DFT (PBEsol) run on Ti3MnPt12 in P4/mmm, neutral Pt vacancy (site 3 of 5), 32-atom cell, from the pure elements finished: ΔEf = 2.30 eV
r2SCAN meta-GGA run on tetragonal RuThSi3 in I4mm, neutral hydrogen interstitial, supercell size: 25 atoms, reference: pure elements finished: ΔEf = 0.57 eV
SevenNet-0+D3(BJ) (machine-learned potential) run on trigonal ordered InP0.5As0.5 in P3m1, neutral phosphorus vacancy defect, supercell size: 36 atoms, reference: pure elements finished: ΔEf = 1.55 eV
DFT (PBEsol) run on tetragonal Zn3CoTi4 in P4/mmm, neutral titanium vacancy defect (next to 4 Co, 6 Ti and 4 Zn), supercell size: 32 atoms, reference: pure elements finished: ΔEf = 1.57 eV